Task: estimate the PET-OMat-S (machine-learned potential) result for a neutral N vacancy (next to 1 Al, 1 Ga and 4 Sc) in Sc2AlGaN4 (P4/mmm) (32-atom cell, from the pure elements).
Answer: formation energy 2.66 eV

Q: What does DFT (LDA) give for a neutral Mo-on-Ta antisite (MoTa) in tantalum molybdenum selenide TaMoSe₄ (#187) (referenced to the elemental phases, 24 atoms per supercell, biaxial ε_∥ = -0.75% in (0001)) (remark: doubtful: it includes the strain energy of another functional's geometry)?
A: The formation energy is 0.30 eV.

Task: estimate the DFT (LDA) result for a neutral vacancy on the Ge sublattice (VGe) in GeSb₂Se₂Te₂ (#160) (28-site supercell, all Δμ = 0 relative to the elemental phases) (remark: doubtful: it includes the strain energy of another functional's geometry).
Answer: formation energy 1.63 eV

Task: estimate the DFT-PBEsol result for a neutral vacancy on the Ga sublattice (VGa) in indium gallium telluride InGaTe₂ (#123) (32-site supercell, all Δμ = 0 relative to the elemental phases) (remark: doubtful: it includes the strain energy of another functional's geometry).
Answer: formation energy 0.67 eV